{"formula": "C30H22Cl2CuN2O12", "sg": "No. 2", "xc": "r2SCAN+rVV10", "hull distance [meV per atom]": 462, "E_coh per atom [eV/atom]": 4.97, "mass density [g/cc]": 1.81}
{"formula": "Au2Al intermetallic", "sg": "No. 62", "xc": "r2SCAN", "ρλ along the worst axis [×10⁻¹⁶ Ω m²]": 18.4}
{"formula": "cerium rhenium hydride CeReH9", "sg": "No. 194", "xc": "r2SCAN", "absorptive part of the interband relative permittivity at 3 eV": 0.22, "absorptive part of the interband relative permittivity at 5 eV": 4.4}
{"formula": "FrInPb", "sg": "P4/nmm", "xc": "r2SCAN", "average atomic basin volume of francium from Bader analysis [Å3]": 49.6, "average atomic basin volume of indium from Bader analysis [Å3]": 30.5, "average atomic basin volume of lead from Bader analysis [Å3]": 44.6}
{"formula": "InKSiF6", "sg": "No. 149", "xc": "r2SCAN", "hull distance [meV per atom]": 72, "E_coh per atom [eV/atom]": 4.48, "mass density [g/cc]": 3.12}
{"formula": "Ti3Pt4Cu intermetallic", "sg": "No. 51", "xc": "r2SCAN", "average Bader charge of Ti [e]": 1.48, "average Bader charge of Pt [e]": -1.15, "average Bader charge of Cu [e]": 0.17}
{"formula": "Ce2IrIn8", "sg": "P4/mmm", "xc": "r2SCAN", "total DOS at the Fermi energy calculated with SOC [per eV per atom]": 0.48}
{"formula": "cesium scandium bismuth sulfide Cs2Sc2Bi2S", "sg": "No. 139", "xc": "HSE06", "computed E_g (with SOC) [eV]": 0.00}
{"formula": "MnSrP2O7", "sg": "No. 14", "xc": "HSE06", "maximum absolute site-projected moment within Mn spheres [μB]": 4.18}
{"formula": "Be(NH3)4Cl2", "sg": "Pna21", "xc": "r2SCAN+rVV10", "hull distance [meV per atom]": 0.0, "E_coh per atom [eV/atom]": 3.56, "mass density [g/cc]": 1.37}
{"formula": "barium bismuth arsenide Ba3BiAs4", "sg": "No. 71", "xc": "r2SCAN+rVV10", "remark": "metallic, and in good metals electrons carry most of the heat", "B/G": 2.13, "longitudinal wave velocity [km s⁻¹]": 3.48, "shear-wave speed c_s [km s⁻¹]": 1.87, "v_m [km s⁻¹]": 2.09, "Debye characteristic temperature [K]": 193, "amorphous limit of the lattice thermal conductivity [W/mK]": 0.39}
{"formula": "C18H18Cu3N18Na2O6", "sg": "P-1", "xc": "HSE06", "computed direct gap E_g^dir [eV]": 2.19}